triclinic Na<sub>3</sub>Mn<sub>2</sub>O<sub>5</sub> (P-1); r2SCAN+U (remark: the magnetic order is undecided); largest atomic magnetic moment: 3.41 μ_B; magnetization: 0.79 T; energy gain of the FM state over the most stable alternative spin configuration: 0.0 meV per magnetic atom
monoclinic AcBiFe<sub>2</sub>O<sub>6</sub> (Cm); DFT (r2SCAN); formation energy: -2.13 eV/atom